Within r2SCAN+rVV10, Sc-doped rutile TiO2 with 2 Sc replacing Ti and 1 O vacancy per 8 formula units (lowest arrangement found, (110) film clamped to the lattice of IrO2, space group Imm2, the ideal rutile cell's axes a ≤ b) (remark: not checked against measurements; for one orientation of the dopants; the film keeps a shear from its dopants' order) is found to have a lattice constant a of 4.547 Å, a lattice constant b of 4.547 Å and a lattice constant c of 3.163 Å.
Pt_In in zinc-blende indium phosphide (space group F-43m, cubic) (total spin moment of 3 μB in the 0 charge state and 2 μB in the -1 charge state) was studied in HSE06 hybrid DFT (remark: the spin is unsure; from an extrapolated curve; such barriers missed their lab check, and real ones can be far lower), where its classical capture barrier from the configuration-coordinate curves (electron capture at charge 0) equals 0.24 eV and its classical capture barrier from the configuration-coordinate curves (hole capture at charge -1) equals 0.44 eV.
A Zn atom (bonded to 4 O; 3.20 Å from the defect) at an O vacancy with one H 2.5 Å away (charge -1; as H on metal; the missing O was bonded to 2 Ga and 1 Zn; the metals nearest to the vacant site are Ga at 1.4 Å, Zn at 1.6 Å, Ga at 2.9 Å, Ga at 3.4 Å and Zn at 3.4 Å) in amorphous In-Ga-Zn oxide (In:Ga:Zn = 2:3:1) was studied in HSE06 on r2SCAN geometries (remark: such values missed their lab check; a learned potential made the glass; metals trap two of the electrons, and in HSE06 such forms are almost never as stable as charge +1), where its quadrupole coupling C_Q of ⁶⁷Zn equals -36.7 MHz.
H2O adsorbed on Rh(111) precovered with 3.0 CH2CHCH2 per nm² (1.01 nm² cell) was studied in optB88-vdW//rev-vdW-DF2 (remark: the same calculation in rev-vdW-DF2 missed its lab check on clean surfaces; it binds differently on the clean surface), where its change in adsorption energy from the clean surface (positive if weaker) equals 0.13 eV.
Within r2SCAN+rVV10, Eu-doped polar orthorhombic ZrO2 (Pca2₁) with Eu on 6.25% of cation sites and charge-compensating vacancies on 1.56% of O sites (cell relaxed to zero stress, single Zr30Eu2O63 SQS, lowest-energy polarization inversion path found with no imposed uniformity, 32 f.u.) (remark: 4f levels left out) is found to have a volume per cation site (at the transition state) of 34.41 Å³ and a calculated band gap (at the transition state) of 4.32 eV.
Within r2SCAN meta-GGA, La_Mo in tetragonal molybdenum disilicide (MoSi2) (space group I4/mmm, tetragonal) (remark: not checked against measurements; may not be converged with the cell's size) is found to have a solution energy (against bulk La and bulk Mo) of 7.30 eV.
Within PBEsol on r2SCAN geometries, one impact of a neutral 15 eV Ar atom on two-dimensional WS2 monolayer (at normal incidence, lateral offsets 0.49 Å from S at the top and 1.42 Å from W 1.6 Å down from the top, surface at 0 K, at F_max on the projectile) (remark: not checked against measurements; one trajectory, not a mean) is found to have a potential energy (relative to the slab at rest and the projectile far away) of 6.78 eV.
Within r2SCAN meta-GGA, cleavage on the (01-12) plane of WC (space group P-6m2) (WC-type structure, cut between atomic planes 0.41 Å apart, with C outermost on one side and W on the other) (remark: r2SCAN probably overstates the clean faces' magnetism) is found to have a traction (at a rigid opening of 0.15 Å) of 47.3 GPa, a traction (at a rigid opening of 0.3 Å) of 72.5 GPa, a traction (at a rigid opening of 0.45 Å) of 82.3 GPa, a traction (at a rigid opening of 0.53 Å) of 83.3 GPa, a traction (at a rigid opening of 0.6 Å) of 82.6 GPa and a traction (at a rigid opening of 0.8 Å) of 74.4 GPa.
Within r2SCAN on HSE06 geometries, N on C's site next to S on C's site in C (space group Fd-3m) (charge 0, spin 1/2, about Cs symmetry, nucleus: C with 3 C at 1.50 to 1.54 Å and 1 S at 1.68 Å, 1.68 Å from the atom with the most spin, mean of 2 alike) (remark: this charge is never the stable one) is found to have a net spin on the atom (in its Voronoi cell) of 0.037 electrons.
Ga on Mo's site in Mo3Si (space group Pm-3n) was studied in r2SCAN meta-GGA (remark: not checked against measurements), where its solution energy (against bulk Ga and bulk Mo) equals 1.80 eV.
Within DFT (PBEsol), Ce-substituted perovskite BaTiO3 (1 Ce on Ti sites per 8 formula units) (R3m, relaxed at zero stress, pseudocubic axes a ≤ b ≤ c, monodomain, mechanically clamped response at 0 K) (remark: the same calculation in r2SCAN+rVV10 missed its lab check; the cell is polar, so this may be a frozen ferroelectric's response) is found to have a lowest principal static permittivity of 24.8, a middle principal static permittivity of 38.5 and a highest principal static permittivity of 38.5.
Within PBEsol ΔSCF on r2SCAN+rVV10 geometries, a surface O atom (bonded to 2 Zn, and to Si of the adsorbate; 0.2 Å above the adsorbate-free surface's top heavy atom) beside the adsorbed product of the step Si2Cl6 → SiCl3* + SiCl3* (SiCl3 = trichlorosilyl) on pristine wurtzite ZnO(10-10) (surface coverage 0.75 nm⁻²) (remark: its lab check passed, but had no case like this; the product may have lower forms) is found to have a core-level O 1s binding energy (from the vacuum level of the adsorbate-free surface, calibrated to one measured line) of 536.81 eV and a core-level O 1s binding-energy shift (relative to the substrate's own line) of 1.20 eV.
An O atom (bonded to 3 In and 1 Ga at 1.87 to 2.41 Å) in amorphous In-Ga-O with In:Ga = 2:1 (quenched, defect-free, sample ID 8) was studied in HSE06 on r2SCAN geometries (remark: such values missed their lab check; a learned potential made the glass), where its quadrupole coupling C_Q of ¹⁷O equals 1.97 MHz.
Within r2SCAN meta-GGA, the Si_Al–Ti_Al pair in wurtzite aluminum nitride (space group P63mc, hexagonal) (lowest-energy structure taken separately for each charge) (remark: not checked against measurements) is found to have a transition level above valence band (+1/0) of 3.81 eV, a pressure coefficient of the transition level's height above the valence band (+1/0) of 11 meV/GPa and a pressure coefficient of the transition level's depth below the conduction band (+1/0) of 31 meV/GPa.
The Be_Ga–Ca_Ga pair in monoclinic gallium oxide (lowest-energy structure taken separately for each charge) was studied in DD-r2SCAN (remark: not checked against measurements), where its relaxation volume (charge 0) equals 7.1 Å³, its slope of the formation energy with tensile biaxial strain in the (001) plane (charge 0) equals -183 meV/% and its slope of the formation energy with tensile strain under uniaxial stress along [100] (charge 0) equals -74 meV/%.
The Ti_Hf–H_i pair in zircon-type hafnium silicate (charge 0, spin 1/2, about C1 symmetry, nucleus: Ti with 8 O at 2.03 to 2.33 Å, part of the defect and with the most spin) was studied in PBEsol on HSE06 geometries (remark: transition-metal guests' couplings missed their lab check; much of the isotropic part may be the PAW potential's error; the orbital term is left out, and may be large), where its isotropic ⁴⁷Ti hyperfine coupling a equals 38.6 MHz.
Within ωB97M(2) with measured sublimation enthalpies and rev-vdW-DF2's formation energy of the solid, the reaction Sc(acac)3(g) + SiH3CH3(g) → ScSi(s) + 9/4 CH3C(O)CHCCH2(g) + 15/4 CO(g) + 19/4 H2(g) + CH4(g) (acac: acetylacetonate) (remark: the same calculation in ωB97M-V missed its lab check) is found to have a reaction enthalpy at 298 K of 12.65 eV.
the loss of one O atom from adsorbed MoOCl4 to the Mo(110) surface, leaving MoCl4* and O*, at a CO precoverage of 10.7 per nm² (A = 1.12 nm²) was studied in RPBE//rev-vdW-DF2 (remark: the layer rearranges into a higher form than its reference, and a lower one may exist; any barrier to entering the layer is left out; only an estimate, as no saddle converged), where its energy of the transition state relative to the gas-phase reactant equals 2.65 eV.
Within r2SCAN on HSE06 geometries, the Si_N–Ti_Si pair in β-silicon nitride (charge +3, spin 1, on the N site with 3 Si at a mean 1.74 Å, about Cs symmetry, nucleus: Si with 4 N at 1.67 to 1.88 Å and 1 Si at 2.50 Å, 2.95 Å from the atom with the most spin) (remark: the isotropic part lacks core polarization) is found to have an isotropic ²⁹Si hyperfine coupling a of -4.29 MHz and an axial ²⁹Si hyperfine coupling b (A∥ = a + 2b) of -0.39 MHz.
the gas-phase dissociative ionization e⁻ + HfCl3(OEt) → HfCl3⁺ + OEt + 2 e⁻ was studied in CCSD(T)//ωB97X-D3(BJ) (remark: not checked against measurements; a structure keeps a stray imaginary mode), where its thermochemical threshold energy at 0 K equals 13.27 eV.
Within r2SCAN meta-GGA, Zn-on-Hf substitutional defect near the amorphous HfO2/amorphous InGaZn4O7 heterointerface (a-HfO2 side, 2.5 Å from interface 1, site with 7 O nearest neighbors) (remark: one site in one model; involves a charge at which the stack's own anions bond to each other; not converged with the cell's size; the same calculation in HSE06 missed its lab check) is found to have an effective correlation energy U (charge +1) of -0.77 eV.
Within DFT-LDA, P21/c HfO2 with 12.5% of the cations replaced by Y and 6.25% by W (stress-free, Hf26Y4W2O64 SQS supercell, one configuration) (remark: not checked against measurements) is found to have an energy relative to the polar Pca21 phase of -43.8 meV per formula unit.
The Mn_Ga–Sc_Ga pair in hexagonal gallium nitride (charge -1, spin 5/2, about Cs symmetry, nucleus: Ga with 4 N at 1.91 to 1.96 Å, 3.21 Å from the atom with the most spin, mean of 4 alike) was studied in DD-PBE0 on HSE06 geometries (remark: the isotropic part lacks core polarization), where its isotropic ⁶⁹Ga hyperfine coupling a equals 10.6 MHz and its axial ⁶⁹Ga hyperfine coupling b (A∥ = a + 2b) equals 0.61 MHz.
A Si dangling bond (backed by three Si, a centre of the Pb family) with added CH3 near the interface of SiO2 on Si(001) (model 3) (0.9 Å into the Si from interface 1) was studied in HISS (remark: one site in one model; the site was built around H, so may be tight; a lower structure may be missing; its depth differs with its charge; not checked against measurements), where its binding energy (positive if bound) relative to a free CH3 radical (charge 0 before and after) equals 2.98 eV, its binding energy (positive if bound) relative to a free CH3 radical (Fermi level at the VBM of Si) equals 2.90 eV, its binding energy (positive if bound) relative to a free CH3 radical (Fermi level at mid-gap of Si) equals 2.98 eV and its binding energy (positive if bound) relative to a free CH3 radical (Fermi level at the CBM of Si) equals 2.77 eV.
A surface Ru atom (bonded to O and 9 Ru, and to Zn of the adsorbate; 1.1 Å below the adsorbate-free surface's top heavy atom; one of 2 alike) beside reacted ZnEt2 (split into C2H5Zn (on Ru) and C2H5 (on Ru)) on Ru(0001), with a quarter layer of O in hcp hollows (2×2) (coverage 0.57 per nm²) was studied in r2SCAN+rVV10 (remark: other products may be lower), where its bond length Ru-O equals 2.02 Å, its shortest bond length Ru-Ru equals 2.55 Å, its longest bond length Ru-Ru equals 2.83 Å and its bond length Ru-Zn (to the adsorbate) equals 2.62 Å.
The Si_Hf–V_O pair in baddeleyite-type hafnium oxide (O site with Hf coordination number 3 and average bond distance 2.08 Å, supercell moment 0 μB for charge +2, 1 μB for charge +1) was studied in HISS (remark: one charge is never the lowest (negative U); this method missed its lab check), where its transition level above valence band (+2/+1) equals 4.91 eV and its transition level below conduction band (+2/+1) equals 1.66 eV.
Within r2SCAN+rVV10, the etch step (*O)2SiF2 + HF(g) → (*O)SiF3 + *OH (HF breaking the Si-O back bond; once the site has reacted with 2 HF) on siloxane-terminated α-quartz SiO2(0001), bare (in-plane cell area of 1.44 nm²) is found to have a zero-point correction to the activation barrier (from the adsorbed state) of -0.05 eV, a zero-point correction to the transition-state energy (relative to the separated reactants) of 0.01 eV, a zero-point correction to the adsorption energy before reaction of 0.06 eV and a zero-point correction to the reaction energy (from the separated reactants to the product) of 0.09 eV.
H interstitial near the o-HfO2(100)/a-Al2O3 interface (on the a-Al2O3 side, 3.6 Å from interface 1, bonds: 1 O at charge +1, 2 Al at charge -1) was studied in HISS (remark: one site in one model; shallow levels aren't counted; includes a wider rearrangement of the stack), where its stable charge with the Fermi level at the VBM of orthorhombic HfO2 equals 1 e and its stable charge with the Fermi level at the CBM of orthorhombic HfO2 equals -1 e.
Within r2SCAN meta-GGA, vacancy-assisted In migration in cubic Os-Al compound OsAl (space group Pm-3m, cubic) (Al-site substitutional–vacancy pair, vacancy also on the Al site) (remark: not checked against measurements; in the lowest pair an atom of Os has filled the Al vacancy and left its own site empty) is found to have a solute-vacancy binding energy (positive if they attract) of 0.66 eV.
Within HISS, interstitial hydrogen in amorphous indium aluminum zinc oxide (In:Al:Zn = 3:1:2) (averaged over sites) (remark: a learned potential made the glass; not checked against measurements; in r2SCAN it would probably ionise first at some sites; a larger cell would probably lower r2SCAN's barrier at most sites) is found to have a lowest single-hop barrier (charge -1, from H on metal to a hydroxyl) of 1.37 eV.
Within r2SCAN ΔSCF, a Zn atom (neighbours O at 1.88, 2.03, 2.03 and 2.15 Å; nearest metal Ga at 2.82 Å; 2.36 Å from the defect) at an O vacancy (charge +2; the missing O was bonded to 1 Ga and 2 Zn; nearest metals Ga at 2.2 Å, Zn at 2.4 Å, Zn at 2.6 Å, Ga at 3.2 Å and Ga at 3.5 Å) in amorphous In-Ga-Zn oxide (In:Ga:Zn = 1:4:1) (remark: not checked against measurements; a learned potential made the glass; includes a lasting rearrangement of the glass; without the cell's charged background, about 0.2 eV higher per unit of positive charge) is found to have a core-level Zn 2p binding-energy shift (relative to its element's mean in the defect-free film) of 1.03 eV.
HF-induced splitting of TiF3-OTi(OH)3 (TiO2 model cluster) at its Ti–O bond under aqueous conditions (3 added explicit waters, c(etchant) = 1 mol/L, via initial addition of the new group to the metal) was studied in PBE0-D3(BJ)/SMD//B3LYP-D4 (remark: this method missed its lab check; the change with temperature is unreliable; the metal has fewer neighbors than in many solids, so may react far more easily than its film; the metal may hold too few waters; ωB97M-V's barriers on metals are below measured ones; forms with a further bridge, which can be much lower, were left out), where its log10 of the Eyring rate per bond in s⁻¹ (80 °C, 1 mol/L of etchant) equals 5.3.